Computed values

- platinum palladium nickel silicide PtPd₂NiSi₄ (Pm, no. 6): DFT (LDA) V/N 13.8 Å³/atom
- ordered In₀.₂₅Al₀.₇₅Sb₀.₅As₀.₅ (C2, no. 5): PET-OMAD-S+D3(BJ) (machine-learned potential) V/N 26.2 Å³/atom
- Nb₂CN (P4/mmm, no. 123), +1% biaxial strain parallel to (001): SCAN V/N 11.3 Å³/atom
- ordered InSe₀.₅S₀.₅ (R3m, no. 160): DFT (LDA) V/N 26.3 Å³/atom
- ordered Ge₀.₂₅Si₀.₇₅ (P3m1, no. 156), +1.2% biaxial strain parallel to (0001): GFN1-xTB (tight binding) V/N 23.0 Å³/atom
- GaAlAs2 (Pmc21): GFN1-xTB (tight binding) V/N 22.8 Å³/atom
- ordered Mo₀.₃₇₅W₀.₆₂₅N (Cm, no. 8): DFT (PBE) V/N 10.2 Å³/atom
- In4S3Te3 (Cm): PBE+D3 V/N 28.2 Å³/atom